Simulation summary

Crystal; Space group; Method; Result
monoclinic Ga4Zn2La3; C2/m, #12; DFT (r2SCAN); "principal EFG component V_zz at the Zn site 7.79 ×10²¹ V/m²; asymmetry parameter of the electric field gradient at Zn 0.02; magnitude of the Zn quadrupole coupling constant 23.0 MHz; highest ν_NQR(Zn) 6.89 MHz"
tetragonal IrZrLa2P2O2; P-4m2, #115; DFT (r2SCAN); "real permittivity ε′ at 633 nm 6.1; Im(ε) at 633 nm 4.8"
WCrMn; Imma; DFT (r2SCAN); B_0 233 GPa
hexagonal AuTbGe; P6_3mc, #186; DFT (r2SCAN); "electron occupation of the 5d subshell per terbium atom 2.2; barycentre of the filled part of the Tb 5d band referenced to the Fermi energy -3.64 eV; electron occupation of the 5d subshell per gold atom 9.5; barycentre of the filled part of the Au 5d band referenced to the Fermi energy -5.96 eV; electron occupation of the 4s subshell per germanium atom 1.4; barycentre of the filled part of the Ge 4s band referenced to the Fermi energy -9.58 eV"
Hf5Zn; P4/mmm; DFT (r2SCAN); "Fermi-level density of states g(E_F) in the presence of SOC 1.12 per eV per atom; SOC-corrected cohesive energy 5.32 eV atom⁻¹"
monoclinic Pa2Se5; C2/c, #15; r2SCAN+rVV10; "average Bader volume of Pa 19.4 Å³; average Bader volume of Se 27.1 Å³"
BaTiS3; Pnma; r2SCAN shifted to the HSE06 gap; "calculated excess of the optical onset over the energy gap 0.13 eV; direct absorption edge (α = 10 μm⁻¹) 1.18 eV; linear absorption coefficient (direct transitions, 589 nm) 30 per μm; maximum theoretical PV efficiency for a 0.5-micrometer-thick absorber (direct absorption only) 20.9 %"
BiMg2VO6; Cmcm; r2SCAN with spin–orbit coupling; "valence-band spin splitting Δ_v 0.00 meV; coefficient α of the SOC-induced valence-band spin splitting 0.00 eV Å; CB spin splitting 0.00 meV; CB spin-splitting coefficient α 0.00 eV Å"
RbMgAuSe2; Cmme; r2SCAN+rVV10; E_f -1.09 eV atom⁻¹
tetragonal SnRh5Mg2Si2; P4/mbm, #127; DFT (r2SCAN); Fermi-level density of states g(E_F) in the presence of SOC 0.23 per eV per atom
Ni2MnIn; Fm-3m; DFT (r2SCAN); "plasma energy 6.69 eV; Fermi-surface rms average of v_F 5.28 ×10⁵ m/s; ρ·λ 7.48 ×10⁻¹⁶ Ω m²; transport spin polarization P_t 58 %"
orthorhombic Ir3Ba2; Cmce, #64; DFT (r2SCAN); "interband part of Im ε(ω) at a photon energy of 0.5 eV 43; interband part of Im ε(ω) at a photon energy of 0.75 eV 34; interband part of Im ε(ω) at a photon energy of 1 eV 22; interband part of Im ε(ω) at a photon energy of 1.25 eV 25; interband part of Im ε(ω) at a photon energy of 1.5 eV 23; interband part of Im ε(ω) at a photon energy of 2 eV 15"
monoclinic Y4CTe2S; P2/m, #10; DFT (r2SCAN); DOS(E_F) 0.33 per eV per atom
rhombohedral Ni2FrSe3; R-3m, #166; r2SCAN+rVV10; "DOS effective mass m_d* of the conduction band 0.97 mₑ; 300 K effective density of conduction-band states N_C 2.4e+19 cm⁻³; energy separation to the next conduction band 0.50 eV; m_h 3.3 mₑ; m_h* (DOS) 10 mₑ; valence-band effective DOS at 300 K 8.5e+20 cm⁻³"
monoclinic Tl6I5Br; C2/m, #12; r2SCAN+rVV10; "DOS effective mass m_d* of the conduction band 0.68 mₑ; 300 K effective density of conduction-band states N_C 1.4e+19 cm⁻³; energy separation to the next conduction band 0.71 eV; m_h 0.41 mₑ; m_h* (DOS) 0.96 mₑ; valence-band effective DOS at 300 K 2.3e+19 cm⁻³"
monoclinic Pd2RhSc8; C2/m, #12; DFT (r2SCAN); "interband part of Im ε(ω) at a photon energy of 0.5 eV 55; interband part of Im ε(ω) at a photon energy of 0.75 eV 39; interband part of Im ε(ω) at a photon energy of 1 eV 30; interband part of Im ε(ω) at a photon energy of 1.25 eV 25; interband part of Im ε(ω) at a photon energy of 1.5 eV 22; interband part of Im ε(ω) at a photon energy of 2 eV 16"
rhombohedral Ni5SbP6O24; R3, #146; r2SCAN+U; E_f -1.89 eV atom⁻¹
hexagonal Ag6Y2La; P6/mmm, #191; DFT (r2SCAN); "principal EFG component V_zz at the Ag site 11.0 ×10²¹ V/m²; asymmetry parameter of the electric field gradient at Ag 0.41"
BaVSbO6; P-31c; DFT (r2SCAN); "principal EFG component V_zz at the Ba site -7.45 ×10²¹ V/m²; asymmetry parameter of the electric field gradient at Ba 0.00; magnitude of the Ba quadrupole coupling constant 42.5 MHz; highest ν_NQR(Ba) 21.2 MHz; principal EFG component V_zz at the V site -0.57 ×10²¹ V/m²; asymmetry parameter of the electric field gradient at V 0.00"
Mg2AgZn6; C2/m; DFT (r2SCAN); E_f -0.07 eV atom⁻¹
monoclinic K3RbSb2O5; Cm, #8; DFT (r2SCAN); "electron effective mass along a direction 13° from the reciprocal axis c* 1.4 mₑ; electron effective mass along b 1.5 mₑ; electron mass 13° off the a-axis 2.1 mₑ"
orthorhombic RhMg2; Cmcm, #63; DFT (r2SCAN); nearest-neighbour Mg–Rh distance 2.65 Å
Eu3B2S6; C2/c; DFT (r2SCAN); m_e* 0.59 mₑ
tetragonal Ca8As5H; I-4, #82; r2SCAN with spin–orbit coupling; "valence-band spin splitting Δ_v 0.00 meV; CB spin splitting 0.00 meV"